DFT results

[RPBE] Nb diffusion along the coincidence interface of Cu(111) with β-Si3N4(0001), surface cell ratio 9:1, misorientation 0°, ε1 = -0.3% and ε2 = -0.3% in Si3N4 (remark: the same calculation in r2SCAN missed its lab check; an idealized interface): activation energy including any defect formation (along [-101]) = 0.91 eV, activation energy including any defect formation (along [1-21]) = 0.91 eV
[PBEsol] tantalum diffusion in bulk face-centered cubic iridium (remark: the same calculation in r2SCAN missed its lab check): activation energy including any defect formation = 4.73 eV
[RPBE] Nb diffusion along the Σ7 (321)[-111] symmetric tilt grain boundary in bcc Mo (remark: the same calculation in r2SCAN missed its lab check): activation energy including any defect formation (along [-111]) = 2.95 eV, activation energy including any defect formation (along [1-45]) = 3.40 eV
[PBEsol] O diffusion along the coincidence interface of Ru(0001) with N-terminated WC-type TaN(0001), surface cell ratio 16:13, misorientation 13.9°, ε1 = 2.2% and ε2 = 2.2% in TaN (remark: the same calculation in r2SCAN missed its lab check; an idealized interface): activation energy including any defect formation (along [2-1-10]) = 2.66 eV, activation energy including any defect formation (along [01-10]) = 2.66 eV, activation energy in the easiest direction minus the bulk's = 1.63 eV, activation energy in the easiest direction minus the bulk's, plus the segregation energy = -0.45 eV
[r²SCAN] Ti diffusion along the coincidence interface of Ru(0001) with Si-terminated 3C-SiC(111), surface cell ratio 4:3, misorientation 30°, ε1 = 1.4% and ε2 = 1.4% in SiC (remark: this method missed its lab check; an idealized interface): activation energy including any defect formation (along [2-1-10]) = 4.59 eV, activation energy including any defect formation (along [01-10]) = 4.59 eV, activation energy in the easiest direction minus the bulk's = -0.47 eV, activation energy in the easiest direction minus the bulk's, plus the segregation energy = -1.43 eV
[RPBE] W diffusion along the (11-22)[1-100] symmetric tilt grain boundary in hcp Ru (remark: the same calculation in r2SCAN missed its lab check): activation energy including any defect formation (along [1-100]) = 3.97 eV, activation energy including any defect formation (along [11-2-3]) = 3.40 eV, activation energy in the easiest direction minus the bulk's = -1.50 eV, activation energy in the easiest direction minus the bulk's, plus the segregation energy = -1.65 eV
[RPBE] Co diffusion along the coincidence interface of Cu(111) with C-terminated 3C-SiC(-1-1-1), surface cell ratio 13:9, misorientation 13.9°, ε1 = -1.4% and ε2 = -1.4% in SiC (remark: the same calculation in r2SCAN missed its lab check; an idealized interface): activation energy including any defect formation (along [-101]) = 1.13 eV, activation energy including any defect formation (along [1-21]) = 1.13 eV, activation energy in the easiest direction minus the bulk's = -0.71 eV, activation energy in the easiest direction minus the bulk's, plus the segregation energy = -0.87 eV
[r²SCAN] migration of Ga atoms through the bulk copper lattice (remark: this method missed its lab check): activation energy including any defect formation = 1.87 eV
[RPBE] O diffusion along the coincidence interface of Cu(111) with O-terminated α-quartz SiO2(0001), matched at 4:1 surface cells, rotated by 0°, SiO2 strained by 2.8% and 2.8% (remark: the same calculation in r2SCAN missed its lab check; an idealized interface; may depend on the cell's width): activation energy including any defect formation (along [1-21]) = 0.89 eV, activation energy in the easiest direction minus the bulk's = 0.42 eV, activation energy in the easiest direction minus the bulk's, plus the segregation energy = -0.61 eV
[r²SCAN] silicon diffusion along the CSL heterointerface of W(110) and N-terminated TiN(111), surface cell ratio 14:13, misorientation 0.8°, ε1 = 0.8% and ε2 = -2.2% in TiN (remark: this method missed its lab check; an idealized interface): activation energy including any defect formation (along [-111]) = 3.13 eV, activation energy including any defect formation (along [1-12]) = 3.13 eV, activation energy in the easiest direction minus the bulk's = -2.12 eV, activation energy in the easiest direction minus the bulk's, plus the segregation energy = -2.56 eV
[r²SCAN] Sc diffusion along the Rh(111)/Al-terminated α-Al2O3(0001) coincidence interface, surface cell ratio 3:1, misorientation 30°, ε1 = -2.2% and ε2 = -2.2% in Al2O3 (remark: this method missed its lab check; an idealized interface; the cell's two interfaces act on each other across the thin layer): activation energy including any defect formation (along [-101]) = 2.53 eV, activation energy including any defect formation (along [1-21]) = 2.53 eV, activation energy in the easiest direction minus the bulk's = -0.98 eV, activation energy in the easiest direction minus the bulk's, plus the segregation energy = -2.34 eV
[PBEsol] N diffusion along the Σ11 (332)[1-10] symmetric tilt grain boundary in bcc Ta (remark: the same calculation in r2SCAN missed its lab check): activation energy including any defect formation (along [1-10]) = 2.24 eV, activation energy including any defect formation (along [11-3]) = 2.00 eV, activation energy in the easiest direction minus the bulk's = 0.45 eV, activation energy in the easiest direction minus the bulk's, plus the segregation energy = -0.10 eV